Computed values

RbK2CdF5 (Immm) was studied in hybrid DFT (HSE06), where its calculated smallest valence-to-conduction band separation at the same k-point equals 6.48 eV and its calculated Eg^SOC equals 6.21 eV.

C21H21OP (R3) was studied in r2SCAN+rVV10 shifted to the HSE06 gap, where its ordinary index no at 589 nm (E ⊥ c) equals 1.80 and its RI at 589 nm (along c) equals 1.82.

Ba2CuMoO6 (C2/m) was studied in DFT (r2SCAN), where its stiffness matrix element C11 equals 173 GPa, its stiffness matrix element C12 equals 71.4 GPa, its stiffness matrix element C13 equals 60.5 GPa, its stiffness matrix element C22 equals 214 GPa, its stiffness matrix element C23 equals 70.1 GPa and its stiffness matrix element C33 equals 198 GPa.

Within r2SCAN+rVV10, TaOF3 (tantalum oxytrifluoride) (Cmcm) is found to have a CBM effective mass of 0.65 m₀.

AgReO2F4 (P-42_1m) was studied in r2SCAN+rVV10, where its cell volume per atom equals 15 A^3/atom.

Within r2SCAN+rVV10, La4IrTeSe2 (P2/m) is found to have a ΔEf of -1.7 eV atom⁻¹.

La3IrNSe (P2_1/m) was studied in r2SCAN+rVV10, where its stiffness matrix element C46 equals 5.0 GPa.

La4ZnSn8 (Pmm2) was studied in DFT (r2SCAN), where its stiffness matrix element C11 equals 108 GPa, its stiffness matrix element C12 equals 44.3 GPa, its stiffness matrix element C13 equals 37.3 GPa, its stiffness matrix element C22 equals 90.4 GPa, its stiffness matrix element C23 equals 41.1 GPa and its stiffness matrix element C33 equals 70.3 GPa.

Within r2SCAN + SOC, BaZrSe3 (barium zirconium selenide) (Pnma) is found to have a valence-band spin splitting Δv of 0.00 meV, a spin-splitting parameter α of the valence band of 0.00 eV Å, a spin splitting ΔCB of 0.00 meV and a CB spin-splitting coefficient α of 0.00 eV Å.

Experiment gives AgNO3 (Pbca) a bulk modulus of 28.8 GPa. Within DFT (r2SCAN), AgNO3 (silver nitrate) (R3c) is found to have a band-gap shift per unit pressure of -19.4 meV/GPa, a calculated change in band gap per unit volumetric strain of 0.54 eV, a calculated V(∂Eg^dir/∂V) of -0.87 eV and a hydrostatic bulk modulus of 28.1 GPa.

Within DFT (r2SCAN), MnAuAl (P4/mmm) is found to have a cell volume per atom of 15 A^3/atom.

The 119Sn Mössbauer spectrum of Zr4SnS8 (R-3m) was studied in DFT (r2SCAN), where its Sn Mössbauer isomer shift with respect to CaSnO3 or SnO2 equals 3.91 mm/s, its QS(Sn) equals 0.20 mm/s, its Vzz at the Sn nucleus equals -2.40 ×10²¹ V/m² and its η of the EFG at Sn equals 0.00.

K3Ac2PuS6 (C2/m) was studied in r2SCAN+rVV10, where its Vzz at the Ac nucleus equals 16.0 ×10²¹ V/m² and its η of the EFG at Ac equals 0.05.

Within DFT (r2SCAN), Co2IrAl4 (R-3m) is found to have a ΔEf of -0.5 eV atom⁻¹.

Within DFT (r2SCAN), BaAl(BO3)F2 (BABF) (P6_3/m) is found to have a VB1–VB2 splitting of 0.00 eV.

C26H28N6 (P-1) was studied in r2SCAN+rVV10, where its energy above the convex hull equals 194 meV/atom, its atomisation energy per atom equals 4.92 eV atom⁻¹ and its D_calc equals 1.27 g/cc.

Mn2VGa (Fm-3m) was studied in DFT (r2SCAN) (remark: metallic, and in good metals electrons carry most of the heat), where its bulk/shear modulus ratio equals 1.54, its P-wave velocity VP equals 5.28 km s⁻¹, its shear-wave speed cs equals 3.12 km s⁻¹, its average sound velocity equals 3.45 km s⁻¹, its Debye temperature TD equals 428 K and its κph,min equals 1.1 W m-1 K-1.

Ag4Ni3Sb2O10 (C2/m) was studied in r2SCAN+U, where its Sb 5p electron count per atom (filled states) equals 1.1, its Sb 5p-band center vs. VBM (occupied states) equals -5.84 eV, its O 2p electron count per atom (filled states) equals 5.1 and its O 2p-band center vs. VBM (occupied states) equals -3.87 eV.

Within DFT (r2SCAN), Ti2RuAl3 (P6_3/mmc) is found to have a CIELAB lightness L* of 79, a CIE 1976 a* coordinate of 1, a color parameter b* of 3 and a CIELAB chroma of 3.

Within DFT (r2SCAN), NaCaBiF6 (P3) is found to have an energy above the convex hull of 0.0 meV/atom, an atomisation energy per atom of 4.45 eV atom⁻¹, a D_calc of 5.56 g/cc and a formation enthalpy with spin-orbit coupling of -3.191 eV atom⁻¹.

Within DFT (r2SCAN), Ca2AcCuS4 (Cmcm) is found to have a ΔEf of -2.1 eV atom⁻¹.

NaSrCrH6 (F-43m) was studied in DFT (r2SCAN), where its Bader volume averaged over Na sites equals 9.6 Å³, its Bader volume averaged over Sr sites equals 18.6 Å³, its Bader volume averaged over Cr sites equals 10.8 Å³ and its Bader volume averaged over H sites equals 11.0 Å³.

Within DFT (r2SCAN), Hf5CoSn3 (P6_3/mcm) is found to have a Bader volume averaged over Hf sites of 16.3 Å³, a Bader volume averaged over Co sites of 18.3 Å³ and a Bader volume averaged over Sn sites of 27.7 Å³.

Within r2SCAN+rVV10, Na2SrOsCl8 (P2/m) is found to have a cell volume per atom of 26 A^3/atom.